Simulation summary

Calculations on CaGe2 [P-3m1, no. 164] with r2SCAN yield a modulus of rigidity of 34 GPa and a tensile modulus of 85 GPa.